[r²SCAN] c-In₂O₃, magnesium on the indium site, indium site of C2 point symmetry, defect with charge -1 e: Mg-O bond length (2 nearest O atoms) = 2.09 angstrom, Mg–O stretching force constant for the 2 nearest O neighbors = 2.0 eV/Å², 3rd to 4th shortest Mg–O interatomic distance = 2.19 angstrom, Mg–O stretching force constant for the 3rd to 4th nearest O atoms = 0.2 eV/Å², Mg–O distance (5th to 6th nearest O atoms) = 2.21 angstrom, radial spring constant between magnesium and the 5th to 6th closest oxygen atoms = 0.0 eV/Å²